Cs2TeCl4IBr [I4mm, #107]
functional: HSE06
remark: doubtful: it includes the strain energy of another functional's geometry
energy of mixing from Cs2TeCl4Br2 and Cs2TeCl4I2 in the I4/mmm structure: 2.530 meV/atom